Computed values

1. hafnon (HfSiO4), N-F pair (N_{O}–F_{O}), charge -1, spin 1/2, about Cs symmetry, nucleus: F with 2 Hf at 2.04 to 2.29 Å, part of the defect, 2.57 Å from the atom with the most spin: r2SCAN on HSE06 geometries (remark: this charge is never the stable one; in a test radical the isotropic part was over 25% off the all-electron value) a_iso(¹⁹F) -4.43 MHz, ¹⁹F axial hyperfine parameter (A∥ − a_iso)/2 0.92 MHz
2. Nb4N3 (space group I4/mmm), Pd atom occupying a N lattice site (Pd_{N}), most favorable crystallographically distinct site, rich conditions limited only by the pure elements or spontaneous vacancies, no other intermetallics or compounds included: RPBE on r2SCAN geometries (remark: not checked against measurements) dissolution energy of Pd from bulk Pd (Nb-rich) 4.16 eV, dissolution energy of Pd from bulk Pd (N-rich) 5.99 eV
3. AlGa3P4 (space group P-43m), Au in an interstitial position (Au_{i}), ordered phase of the alloy, optimal growth conditions for incorporation, Au chemical potential 0 eV relative to its elemental reference: r2SCAN with HSE06 band edges (remark: a lower state may be missing; not checked against measurements) E_f(q = +2, EF = E_VBM) 2.17 eV, E_f(q = +1, EF = E_VBM) 1.85 eV, E_f(q = 0, EF = E_VBM) 3.38 eV, E_f(q = -1, EF = E_VBM) 4.91 eV, formation energy with the Fermi level at midgap 3.00 eV
4. alpha-Al2O3 (space group R-3c), Pd atom occupying an Al lattice site (Pd_{Al}), charge 0, spin 1/2, about C1 symmetry, nucleus: O with 3 Al at 1.83 to 1.97 Å and 1 Pd at 1.98 Å, 1.98 Å from the atom with the most spin: r2SCAN on HSE06 geometries (remark: in a test radical the isotropic part was over 25% off the all-electron value) isotropic ¹⁷O hyperfine constant A_iso -14.4 MHz, ¹⁷O anisotropic hfi parameter (A∥ − a)/2 -3.19 MHz
5. dissociation of adsorbed Rh(CH2CHCH2)3 into adsorbed Rh(CH2CHCH2)2(CH2CHCH) and H on CH2CHCH2-precovered Rh(111) (1.9 CH2CHCH2 per nm²), 1.57 nm² of surface per periodic cell: rev-vdW-DF2 (remark: this method missed its lab check on clean surfaces' barriers; the barrier may be far too high, as the path may not begin at the reactant's lowest pose) Ea from the adsorbed reactant 1.01 eV
6. isolated slab of 6 cation layers cleaved from bulk Fm-3m fluorite CeO2 parallel to (100), with 1 × (3 O → 2 N) substitution on each surface per 29 Å² cell: r2SCAN+rVV10 (remark: the same calculation in HSE06 missed its lab check; the k-mesh can miss a band edge) depth of the bulk valence band maximum below the average of the two surface vacuum levels 5.60 eV
7. (110) surface of molybdenum with a 2×1 superstructure of oxygen in threefold hollows at half-monolayer coverage, Cl atom (bonded to 3 Mo of the surface) of the adsorbed product of the step MoO2Cl2 → MoO2Cl* + Cl*, coverage = 0.89/nm2: r2SCAN ΔSCF on r2SCAN+rVV10 geometries (remark: not checked against measurements; the product may have lower forms) Cl 2p3/2 BE shift (after adding the work function of the surface without adsorbates, reference: Cl attached to Mo in MoO2Cl2 vapor) -2.61 eV, Cl 2p3/2 BE shift, initial-state part (adsorbate-free surface WF added, reference: Cl bonded to Mo in gas-phase MoO2Cl2) 0.19 eV, electronic relaxation part of the work-function-corrected chlorine 2p3/2 XPS shift vs. Cl attached to Mo in MoO2Cl2 vapour (Φ of the adsorbate-free surface added) -2.80 eV
8. a-InGaO (In:Ga = 1:2), O atom (of a hydroxyl; neighbours Ga at 1.91 Å (which has 5 O), Ga at 2.07 Å (5 O), In at 2.31 Å (6 O); H at 1.003 Å; 1.0 Å from the defect) at interstitial H (charge +1; as a hydroxyl; nearest metals Ga at 2.3 Å, Ga at 2.5 Å, Ga at 2.6 Å, In at 2.8 Å and In at 2.9 Å): HSE06 on r2SCAN geometries (remark: such values missed their lab check; a learned potential made the glass; the sign means little, as η is near 1) C_Q (e²qQ/h) of ¹⁷O -4.53 MHz, electric field gradient asymmetry parameter 0.96